First-principles data

Within HSE06, Cs2KTlCl6 (space group Fm-3m) is found to have a density of 3.430 g/cm³, a mean distance to the nearest neighbour of 2.902 Å, a lattice constant a of 11.18 Å and a mean distance from the K site to its 6 nearest neighbours of 3.006 Å.